Simulation summary

When the gas-phase dissociative electron attachment e⁻ + MeOCH2CH2OMe → CH3OCHCH2OCH3 + H⁻ (parent molecule: 1,2-dimethoxyethane) is calculated with r2SCAN-D4//ωB97X-D3(BJ) (remark: not checked against measurements), the thermochemical threshold at 0 K is 3.07 eV.